neutral Fe atom interacting with a neutral Sr atom in vacuum, pair energy minus the sum of the isolated-atom energies, lowest state found; scalar-relativistic CCSD(T) (remark: not checked against measurements); interaction energy at a separation of 0.35 Å 4455.7 eV; interaction energy at a separation of 0.4 Å 3072.1 eV; interaction energy at a separation of 0.45 Å 2205.4 eV; interaction energy at a separation of 0.5 Å 1616.7 eV; interaction energy at a separation of 0.8 Å 301.8 eV; interaction energy at a separation of 0.9 Å 175.6 eV
neutral Mn atom interacting with a neutral Ag atom in vacuum, pair energy minus the sum of the isolated-atom energies, lowest state found; scalar-relativistic PBE0 (remark: not checked against measurements); interaction energy at a separation of 0.6 Å 1024.3 eV; interaction energy at a separation of 0.7 Å 565.2 eV; interaction energy at a separation of 0.8 Å 329.8 eV; interaction energy at a separation of 0.9 Å 201.8 eV; interaction energy at a separation of 1 Å 127.7 eV; interaction energy at a separation of 1.1 Å 82.96 eV